First-principles data

Tl$_3$La$_4$Li in Im$\bar{3}$m, no. 229, (110)-oriented surface | RPBE (remark: on the LiLa2Tl side of (110), next to La and Li, at a higher saddle than the lowest, with the bond at 1.47 Å) | DFT-RPBE transition state energy for dissociative chemisorption of N$_2$: -0.86 eV
In$_3$Y$_7$O$_2$ in Cmmm, no. 65, (010)-oriented surface | RPBE (remark: on (010), next to Y, at a higher saddle than the lowest, with the bond at 1.31 Å) | DFT-RPBE transition state energy for dissociative chemisorption of N$_2$: 0.79 eV
TcTa$_2$B$_2$ in Pnnm, no. 58, (221)-oriented surface | RPBE (remark: on (221), next to Ta and Tc, at a higher saddle than the lowest, with the bond at 1.20 Å) | DFT-RPBE transition state energy for dissociative chemisorption of N$_2$: -0.21 eV
Sc$_3$SiTe$_2$ in C2/m, no. 12, (131)-oriented surface | RPBE (remark: on (131), next to Sc and Si, at a higher saddle than the lowest, with the bond at 1.88 Å) | DFT-RPBE transition state energy for dissociative chemisorption of N$_2$: 0.96 eV
orthorhombic UHf3C4(1 0 0) slab in Cmmm, orthorhombic | RPBE (remark: on the UHfC2 side of (100), next to C, Hf and U, at a higher saddle than the lowest, with the bond at 1.86 Å) | DFT-RPBE transition state energy for dissociative chemisorption of N$_2$: 1.05 eV
Ga$_2$La$_2$Te in R$\bar{3}$m, no. 166, (01$\bar{1}$5)-oriented surface | RPBE (remark: on (01−15), next to Ga and La, at a higher saddle than the lowest, with the bond at 1.41 Å) | DFT-RPBE transition state energy for dissociative chemisorption of N$_2$: 0.85 eV
Ga$_{12}$Ba$_{32}$O in P$\bar{1}$, no. 2, (001)-oriented surface | RPBE (remark: on (001), next to Ba and Ga, at a higher saddle than the lowest, with the bond at 2.10 Å) | DFT-RPBE transition state energy for dissociative chemisorption of N$_2$: 0.16 eV